Computed values

Within rVV10, Pb2TeSe6 in C2/m, #12 is found to have a computed energy gap of 0.00 eV.
Within SevenNet-l3i5 (machine-learned potential), V4GaPb in P4/mmm, #123 is found to have a Hill shear modulus of 47.25 GPa, a Young's modulus (Voigt–Reuss–Hill average) of 129.2 GPa, a c11 of 213.2 GPa, a c12 of 142.9 GPa, a c13 of 126.7 GPa and a c33 of 235.7 GPa.
HfPt2S5Se in P3m1, #156 was studied in rVV10, where its atomic volume equals 20.8 Å³ per atom.
Within r2SCAN meta-GGA, Sc2RhSn in P4/mmm, #123 is found to have a computed energy gap of 0.00 eV.
Pd2Tl3 in P-3m1, #164 (-2.4% biaxial strain in the (10-10) plane) was studied in r²SCAN+SOC, where its density of states within about 0.2 eV of the Fermi energy equals 0.281 states/eV per atom.
Within rMGGAC, HfGe2SiO8 in I-4m2 is found to have a directional harmonic mean hole mass ⟨1/mh*⟩⁻¹ of 2.368 m₀.
Within MS1, NaLiMgTe2 in P3m1 is found to have a CBM effective mass of 0.21 m₀.
ordered AlP0.5Sb0.5 in P3m1, #156 (+3% biaxial strain in the (0001) plane) was studied in SCAN0, where its computed energy gap equals 1.60 eV.
TaWVC3 in R3, #146 was studied in HSE06 hybrid DFT, where its formation enthalpy equals -0.16 eV atom⁻¹.
Within optB88-vdW, Y3PdLiAg in I4/mmm, #139 (remark: doubtful: it includes the strain energy of another functional's geometry) is found to have an alloy formation enthalpy from the P4/mmm parent compounds Y3PdAg2 and Y3PdLi2 of -11.40 meV per atom.
Mo3Mn in Cmmm, #65 was studied in GGA-PBEsol (remark: without LO-TO splitting), where its highest-frequency Γ mode without LO–TO splitting equals 288 cm^-1.
scheelite-type scandium orthovanadate in I4_1/a, #88 (-1.5% biaxial strain in the (001) plane) was studied in r2SCAN meta-GGA, where its energy difference ΔE with respect to the unstrained lattice equals 5.404 meV per atom and its mean biaxial stress (tension positive) equals -5.663 GPa.